Computed values

We ran SevenNet-l3i5 (machine-learned potential) on AuRb2I (Fm-3m) and found that its bulk modulus is 14 GPa.

We ran PBEsol on AcSr2NaTe3Se (Pm) and found that its bulk modulus is 36 GPa.

We ran PBEsol on Co2AlGe2 (P-3m1) and found that its bulk modulus is 157 GPa.

When ZnNa2SiSe2S2 (C2) is calculated with PBEsol, the bulk modulus is 29 GPa.

We ran PET-OMat-S (machine-learned potential) on BaCaBiBr (R-3m) and found that its bulk modulus is 25 GPa.

We ran HSE06 on TaAlBa2O6 (Fm-3m) and found that its bulk modulus is 178 GPa.

We ran HSE06 on Hf2Cr3Pt (R-3m) and found that its bulk modulus is 216 GPa.

We ran HSE06 on Ag2Te2Se (C2/m) and found that its bulk modulus is 54 GPa.

We ran HSE06 on Hf2GeN (P63/mmc) and found that its bulk modulus is 182 GPa.

When SrCaLa4In2N2 (I4/mmm) is calculated with PBEsol, the bulk modulus is 64 GPa.

When Ni2VCa2 (C2/m) is calculated with PET-OMat-S (machine-learned potential), the bulk modulus is 56 GPa.

We ran PBEsol on Al5Nb (Amm2) and found that its bulk modulus is 108 GPa.

We ran PBEsol on Hf4BN (Cmmm) and found that its bulk modulus is 174 GPa.

We ran PBEsol on Al3Ga3P4As2 (Pmm2) and found that its bulk modulus is 81 GPa.

When Ga5IrY (P4/mmm) is calculated with MACE-MPA-0 (machine-learned potential), the bulk modulus is 85 GPa.

We ran MACE-MPA-0 (machine-learned potential) on HfZrAg (P4/nmm) and found that its bulk modulus is 102 GPa.